Crystal  Space group  System  Functional  Remark  Highest Γ-point phonon frequency [cm^-1]  experiment
orthorhombic PdCoFe  Pmm2  -  EAM (force field)  without LO-TO splitting  265  -
hcp Co  P63/mmc  -  AM05  without LO-TO splitting  276  -
monoclinic Sb2FeAlO6  C2/m  -  MACE-MPA-0 (machine-learned potential)  without LO-TO splitting  705  -
zinc-blende aluminum phosphide  -  -  DFT (PBE)  without LO-TO splitting  428  zone-centre TO phonon = 54.5 meV (zincblende)
rhombohedral ordered Ge1.5Si1.5N4  R3  -  MACE-MPA-0 (machine-learned potential)  without LO-TO splitting  877  -
trigonal Al2GaAsSb2  P3m1  -  SevenNet-0 (machine-learned potential)  without LO-TO splitting  315  -
rhombohedral Ga7CCl12  R-3  -  PET-MAD-S 1.6 (machine-learned potential)  without LO-TO splitting  284  -
cubic platinum monogermanide (PtGe)  F-43m  on the lattice of SnGe  DFT (PBE)  without LO-TO splitting  114  -